Simulation summary

* In6AlBN2P6 (space group Imm2): AM05 (remark: doubtful: it includes the strain energy of another functional's geometry) mixing energy relative to In₃AlNP₃ and In₃BNP₃ in the Amm2 structure 2.388 meV atom⁻¹